According to r2SCAN, polar orthorhombic Hf₀.₅Zr₀.₅O₂ (space group 29) with cation-site Sr at 3.12% and compensating O vacancies on 1.56% of the O sublattice ((001) film, -2% biaxial strain, Zr₁₆Hf₁₅SrO₆₃ SQS cell, single domain, axis 1 = long axis, axis 3 ∥ P (fluorite reference)) (remark: not checked against measurements) has an elastic constant C44 of 92 GPa, an elastic constant C55 of 92 GPa and an elastic constant C66 of 133 GPa.

At the HSE06 level, germanium-doped Hf₀.₂₅Zr₀.₇₅O₂ in the polar Pca2_1 phase, Ge on 3.12% of cation sites (fully relaxed, one Zr₂₄Hf₇GeO₆₄ special quasirandom structure (SQS), single-domain, x_1 along the long axis and x_3 along P, with P referenced to fluorite) (remark: not checked against measurements) shows an elastic constant C44 of 86 GPa, an elastic constant C55 of 72 GPa and an elastic constant C66 of 112 GPa.

At the r2SCAN level, polar orthorhombic HfO₂ (space group 29) with cation-site Sr at 3.12% and compensating O vacancies on 1.56% of the O sublattice ((001) film, -2% biaxial strain, Hf₃₁SrO₆₃ SQS cell, single domain, axis 1 = long axis, axis 3 ∥ P (fluorite reference)) (remark: not checked against measurements) shows an elastic constant C44 of 98 GPa, an elastic constant C55 of 97 GPa and an elastic constant C66 of 140 GPa.

According to r2SCAN, polar orthorhombic (Pca21) ZrO2 with La on 12.5% of the cation sites and compensating vacancies on 3.12% of the O sites ((111) film at 0% biaxial strain, one quasi-random Zr28La4O62 cell, single domain, axis 1 the long one and 3 along the polarization as counted from fluorite) (remark: not checked against measurements; the polar phase is strongly distorted) has an elastic constant C44 of 65 GPa, an elastic constant C55 of 53 GPa and an elastic constant C66 of 72 GPa.

According to r2SCAN, Y/Nb co-substituted Pca2₁ ZrO₂ (Y on 3.12% of cation sites, Nb on 3.12% of cation sites) (fully relaxed, one Zr₃₀YNbO₆₄ special quasirandom structure (SQS), single-domain, x_1 along the long axis and x_3 along P, with P referenced to fluorite) (remark: not checked against measurements) has an elastic constant C44 of 84 GPa, an elastic constant C55 of 81 GPa and an elastic constant C66 of 118 GPa.

According to LDA, Y/Nb co-substituted Pca2₁ HfO₂ (Y on 12.5% of cation sites, Nb on 12.5% of cation sites) (fully relaxed, one Hf₂₄Y₄Nb₄O₆₄ special quasirandom structure (SQS), single-domain, x_1 along the long axis and x_3 along P, with P referenced to fluorite) (remark: not checked against measurements) has an elastic constant C44 of 89 GPa, an elastic constant C55 of 92 GPa and an elastic constant C66 of 133 GPa.

At the r2SCAN level, Al-doped polar orthorhombic HfO₂ (Pca2₁) with Al on 12.5% of cation sites, compensating vacancies on 3.12% of O sites, and the dopants filling adjacent cation planes normal to b in turn (fully relaxed Hf₂₈Al₄O₆₂ supercell, single-domain, x_1 along the long axis and x_3 along P, with P referenced to fluorite) (remark: not checked against measurements) shows an elastic constant C44 of 92 GPa, an elastic constant C55 of 69 GPa and an elastic constant C66 of 105 GPa.

According to r2SCAN+rVV10, cerium-doped Hf₀.₅Zr₀.₅O₂ in the polar Pca2_1 phase, Ce on 6.25% of cation sites ((111) film, -3% biaxial strain, Hf₁₅Zr₁₅Ce₂O₆₄ SQS cell, single domain, axis 1 = long axis, axis 3 ∥ P (fluorite reference)) (remark: not checked against measurements) has an elastic constant C44 of 91 GPa, an elastic constant C55 of 97 GPa and an elastic constant C66 of 136 GPa.

According to PBEsol, polar orthorhombic ZrO₂ (space group 29) with cation-site La at 6.25% and compensating O vacancies on 1.56% of the O sublattice ((111) film, -2% biaxial strain, Zr₃₀La₂O₆₃ SQS cell, single domain, axis 1 = long axis, axis 3 ∥ P (fluorite reference)) (remark: not checked against measurements) has an elastic constant C44 of 74 GPa, an elastic constant C55 of 70 GPa and an elastic constant C66 of 101 GPa.

According to PBEsol, polar orthorhombic ZrO₂ (space group 29) with cation-site K at 6.25% and compensating O vacancies on 4.69% of the O sublattice (fully relaxed, one Zr₃₀K₂O₆₁ special quasirandom structure (SQS), single-domain, x_1 along the long axis and x_3 along P, with P referenced to fluorite) (remark: not checked against measurements; a more distorted form of the stress-free polar phase is lower) has an elastic constant C44 of 71 GPa, an elastic constant C55 of 71 GPa and an elastic constant C66 of 93 GPa.

According to PBEsol, HfO₂ (Pca2₁) ((011) film, +3% biaxial strain, single domain, axis 1 = long axis, axis 3 ∥ P (fluorite reference)) (remark: not checked against measurements) has an elastic constant C44 of 84 GPa, an elastic constant C55 of 54 GPa and an elastic constant C66 of 108 GPa.

According to r2SCAN+rVV10, polar orthorhombic Hf₀.₅Zr₀.₅O₂ (space group 29) with cation-site Gd at 12.5% and compensating O vacancies on 3.12% of the O sublattice ((001) film, -2% biaxial strain, Hf₁₄Zr₁₄Gd₄O₆₂ SQS cell, single domain, axis 1 = long axis, axis 3 ∥ P (fluorite reference)) (remark: not checked against measurements) has an elastic constant C44 of 77 GPa, an elastic constant C55 of 75 GPa and an elastic constant C66 of 109 GPa.

At the r2SCAN level, polar orthorhombic (space group No. 29) ZrO₂ co-substituted with Gd (6.25% of cation sites) and Ce (3.12% of cation sites) plus compensating O-site vacancies (1.56% of O sites) (fully relaxed, one Zr₂₉Gd₂CeO₆₃ special quasirandom structure (SQS), single-domain, x_1 along the long axis and x_3 along P, with P referenced to fluorite) (remark: not checked against measurements) shows an elastic constant C44 of 77 GPa, an elastic constant C55 of 69 GPa and an elastic constant C66 of 100 GPa.

According to HSE06, polar orthorhombic (space group No. 29) Hf₀.₅Zr₀.₅O₂ co-substituted with Gd (12.5% of cation sites) and Ge (6.25% of cation sites) plus compensating O-site vacancies (3.12% of O sites) (fully relaxed, one Hf₁₃Zr₁₃Gd₄Ge₂O₆₂ special quasirandom structure (SQS), single-domain, x_1 along the long axis and x_3 along P, with P referenced to fluorite) (remark: not checked against measurements) has an elastic constant C44 of 63 GPa, an elastic constant C55 of 54 GPa and an elastic constant C66 of 85 GPa.

At the r2SCAN level, polar orthorhombic ZrO₂ (space group 29) with cation-site Ga at 6.25% and compensating O vacancies on 1.56% of the O sublattice ((001) film, +2% biaxial strain, Zr₃₀Ga₂O₆₃ SQS cell, single domain, axis 1 = long axis, axis 3 ∥ P (fluorite reference)) (remark: not checked against measurements; the polar phase is strongly distorted) shows an elastic constant C44 of 67 GPa, an elastic constant C55 of 27 GPa and an elastic constant C66 of 67 GPa.

According to r2SCAN+rVV10, polar orthorhombic ZrO₂ (space group 29) with cation-site Y at 6.25% and compensating O vacancies on 1.56% of the O sublattice ((001) film, +1% biaxial strain, Zr₃₀Y₂O₆₃ SQS cell, single domain, axis 1 = long axis, axis 3 ∥ P (fluorite reference)) (remark: not checked against measurements) has an elastic constant C44 of 79 GPa, an elastic constant C55 of 70 GPa and an elastic constant C66 of 101 GPa.

At the LDA level, polar orthorhombic (Pca21) Hf0.5Zr0.5O2 with Mn on 6.25% of the cation sites and compensating vacancies on 3.12% of the O sites (stress-free, one quasi-random Hf15Zr15Mn2O62 cell, single domain, axis 1 the long one and 3 along the polarization as counted from fluorite) (remark: not checked against measurements) shows an elastic constant C44 of 76 GPa, an elastic constant C55 of 79 GPa and an elastic constant C66 of 113 GPa.

At the PBEsol level, polar orthorhombic HfO₂ (space group 29) with cation-site Tm at 12.5% and compensating O vacancies on 3.12% of the O sublattice (fully relaxed, one Hf₂₈Tm₄O₆₂ special quasirandom structure (SQS), single-domain, x_1 along the long axis and x_3 along P, with P referenced to fluorite) (remark: not checked against measurements) shows an elastic constant C44 of 74 GPa, an elastic constant C55 of 56 GPa and an elastic constant C66 of 101 GPa.

At the r2SCAN level, polar orthorhombic (Pca21) Hf0.5Zr0.5O2 with Gd on 3.12% of the cation sites, Ga on 3.12% of the cation sites and compensating vacancies on 1.56% of the O sites (stress-free, one quasi-random Hf15Zr15GdGaO63 cell, single domain, axis 1 the long one and 3 along the polarization as counted from fluorite) (remark: not checked against measurements) shows an elastic constant C44 of 78 GPa, an elastic constant C55 of 72 GPa and an elastic constant C66 of 112 GPa.

According to LDA, In/Ta co-substituted Pca2₁ Hf₀.₅Zr₀.₅O₂ (In on 12.5% of cation sites, Ta on 12.5% of cation sites) (fully relaxed, one Hf₁₂Zr₁₂In₄Ta₄O₆₄ special quasirandom structure (SQS), single-domain, x_1 along the long axis and x_3 along P, with P referenced to fluorite) (remark: not checked against measurements) has an elastic constant C44 of 88 GPa, an elastic constant C55 of 88 GPa and an elastic constant C66 of 127 GPa.

According to LDA, polar orthorhombic (Pca21) ZrO2 with Sc on 6.25% of the cation sites and compensating vacancies on 1.56% of the O sites ((111) film at -3% biaxial strain, one quasi-random Zr30Sc2O63 cell, single domain, axis 1 the long one and 3 along the polarization as counted from fluorite) (remark: not checked against measurements) has an elastic constant C44 of 80 GPa, an elastic constant C55 of 90 GPa and an elastic constant C66 of 125 GPa.

At the PBEsol level, polar orthorhombic ZrO₂ (space group 29) with cation-site Nd at 6.25% and compensating O vacancies on 1.56% of the O sublattice ((111) film, 0% biaxial strain, Zr₃₀Nd₂O₆₃ SQS cell, single domain, axis 1 = long axis, axis 3 ∥ P (fluorite reference)) (remark: not checked against measurements) shows an elastic constant C44 of 76 GPa, an elastic constant C55 of 71 GPa and an elastic constant C66 of 103 GPa.

At the r2SCAN level, cerium-doped Hf₀.₅Zr₀.₅O₂ in the polar Pca2_1 phase, Ce on 12.5% of cation sites (fully relaxed, one Hf₁₄Zr₁₄Ce₄O₆₄ special quasirandom structure (SQS), single-domain, x_1 along the long axis and x_3 along P, with P referenced to fluorite) (remark: not checked against measurements) shows an elastic constant C44 of 84 GPa, an elastic constant C55 of 77 GPa and an elastic constant C66 of 112 GPa.

At the PBEsol level, polar orthorhombic Hf₀.₅Zr₀.₅O₂ (space group 29) with cation-site La at 6.25% and compensating O vacancies on 1.56% of the O sublattice ((001) film, -2% biaxial strain, Hf₁₅Zr₁₅La₂O₆₃ SQS cell, single domain, axis 1 = long axis, axis 3 ∥ P (fluorite reference)) (remark: not checked against measurements) shows an elastic constant C44 of 83 GPa, an elastic constant C55 of 84 GPa and an elastic constant C66 of 123 GPa.

According to r2SCAN+rVV10, polar orthorhombic Hf₀.₅Zr₀.₅O₂ (space group 29) with cation-site Gd at 6.25% and compensating O vacancies on 1.56% of the O sublattice ((111) film, -3% biaxial strain, Hf₁₅Zr₁₅Gd₂O₆₃ SQS cell, single domain, axis 1 = long axis, axis 3 ∥ P (fluorite reference)) (remark: not checked against measurements) has an elastic constant C44 of 86 GPa, an elastic constant C55 of 82 GPa and an elastic constant C66 of 123 GPa.

At the r2SCAN level, polar orthorhombic (Pca21) ZrO2 with Er on 6.25% of the cation sites and compensating vacancies on 1.56% of the O sites ((111) film at 0% biaxial strain, one quasi-random Zr30Er2O63 cell, single domain, axis 1 the long one and 3 along the polarization as counted from fluorite) (remark: not checked against measurements) shows an elastic constant C44 of 80 GPa, an elastic constant C55 of 72 GPa and an elastic constant C66 of 107 GPa.

At the HSE06 level, Gd/Ta co-substituted Pca2₁ ZrO₂ (Gd on 3.12% of cation sites, Ta on 3.12% of cation sites) (fully relaxed, one Zr₃₀GdTaO₆₄ special quasirandom structure (SQS), single-domain, x_1 along the long axis and x_3 along P, with P referenced to fluorite) (remark: not checked against measurements) shows an elastic constant C44 of 88 GPa, an elastic constant C55 of 80 GPa and an elastic constant C66 of 119 GPa.

According to r2SCAN+rVV10, polar orthorhombic (Pca21) ZrO2 with Ge on 6.25% of the cation sites ((001) film at +2% biaxial strain, one quasi-random Zr30Ge2O64 cell, single domain, axis 1 the long one and 3 along the polarization as counted from fluorite) (remark: not checked against measurements) has an elastic constant C44 of 74 GPa, an elastic constant C55 of 32 GPa and an elastic constant C66 of 71 GPa.

At the PBEsol level, polar orthorhombic ZrO₂ (space group 29) with cation-site Sr at 6.25% and compensating O vacancies on 3.12% of the O sublattice (fully relaxed, one Zr₃₀Sr₂O₆₂ special quasirandom structure (SQS), single-domain, x_1 along the long axis and x_3 along P, with P referenced to fluorite) (remark: not checked against measurements) shows an elastic constant C44 of 76 GPa, an elastic constant C55 of 68 GPa and an elastic constant C66 of 94 GPa.

According to r2SCAN, polar Pca2₁ HfO₂ with anion-site N at 3.12% and charge-compensating O vacancies at 1.56% of the O sites (monodomain (001) film under +2% biaxial epitaxial strain, Hf₃₂O₆₁N₂ cell, long axis along 1, polarization (relative to fluorite) along 3) (remark: not checked against measurements) has an elastic constant C44 of 86 GPa, an elastic constant C55 of 68 GPa and an elastic constant C66 of 103 GPa.

At the r2SCAN+rVV10 level, polar orthorhombic (Pca21) ZrO2 with Cr on 18.8% of the cation sites and compensating vacancies on 4.69% of the O sites (stress-free, one quasi-random Zr26Cr6O61 cell, single domain, axis 1 the long one and 3 along the polarization as counted from fluorite) (remark: not checked against measurements; the polar phase is strongly distorted) shows an elastic constant C44 of 75 GPa, an elastic constant C55 of 45 GPa and an elastic constant C66 of 85 GPa.

At the LDA level, polar orthorhombic Hf₀.₅Zr₀.₅O₂ (space group 29) with cation-site Ba at 6.25% and compensating O vacancies on 3.12% of the O sublattice ((001) film, -2% biaxial strain, Hf₁₅Zr₁₅Ba₂O₆₂ SQS cell, single domain, axis 1 = long axis, axis 3 ∥ P (fluorite reference)) (remark: not checked against measurements) shows an elastic constant C44 of 89 GPa, an elastic constant C55 of 91 GPa and an elastic constant C66 of 122 GPa.